Calculated properties

Pd₃CuZn (001) surface in Cmcm, 8.1 Å film | HSE12s | work function: 4.77 eV
Na₃Cu₃P₂Se₇S in P1 | HSEsol (remark: doubtful: it includes the strain energy of another functional's geometry) | enthalpy of mixing ΔH_mix from the P1 end members Na₃Cu₃P₂S₈ and Na₃Cu₃P₂Se₈: -0.239 meV/atom
AuCu₂SiS₄ (100) surface in I4̄2m, 10.7 Å film | r2SCAN+SOC (remark: doubtful: it includes the strain energy of another functional's geometry) | surface formation energy: 0.51 J/m^2
anti-CdI2-type Ta₂C, Ru_Ta center, 1 in 18 | r2SCAN | DOS near E_F (about ±0.4 eV): 0.317 states/eV per atom
CoNi₃ (101̄0) surface in R3̄m, 5.6 Å film | HSE06 (remark: doubtful: the cells may be in different spin or electronic states, so their differences needn't come from the stated change) | net magnetization: 1.16 μB/atom
ZnGeO₃ (100) surface in Pnma, 10.1 Å film | vdW-DF-C09 (remark: doubtful: it includes the strain energy of another functional's geometry) | surface formation energy: 1.61 J/m^2
Cr₂TiTa₂C₅ in R3m, vanadium at the titanium position, 1 in 4 | MS-PBEl (remark: not the ground state; doubtful: it includes the strain energy of another functional's geometry) | substitution energy E_sub: 1.16 eV
Ag₇Al in P1̄, neutral Agᵢ center, 24-atom cell | r2SCAN+D3(BJ) | DOS near E_F (about ±0.4 eV): 0.245 states/eV per atom
YSc₃Al₂N₆ in C2/m, neutral Y_Sc center (site 2 of 2), 36-atom cell | HSE06 | theoretical max. energy gap near E_F: 1.383 eV | theoretical energy separation between the highest filled and lowest empty states: 1.383 eV
triclinic CuWO₄, Hf_Cu center, 1 in 4 | r2SCAN (remark: not the ground state) | largest local magnetic moment (spin contribution): 0.359 Bohr magnetons
ordered InAs₀.₅Sb₀.₅ in P1, neutral v_As center (site 2 of 2), 32-atom cell | r2SCAN+D3(BJ) (remark: doubtful) | M_tot per cell: 0.332 Bohr magnetons | largest local magnetic moment (spin contribution): 0.031 Bohr magnetons
Pb₅SnTe₆ in P3̄m1, In_Pb center (site 1 of 3), 1 in 15 | r2SCAN (remark: doubtful) | substitution energy E_sub: 0.52 eV
CaLaAgSe₃ in P2₁/m | PBEsol | bulk modulus K: 48 GPa
WCo₂Pt (100) surface in I4̄m2, 9.1 Å film | LDA | work function: 5.22 eV
Rb₆Zn₃PTe₅ in P1̄, far pair | TPSSh | theoretical max. energy gap near E_F: 1.458 eV | theoretical energy separation between the highest filled and lowest empty states: 0.927 eV | M_tot per cell: 2 Bohr magnetons | largest local magnetic moment (spin contribution): 0.335 Bohr magnetons
Ca₃Sn₂O₇ in Cmc2₁ | HSE06 | formation energy per atom: -2.45 eV/atom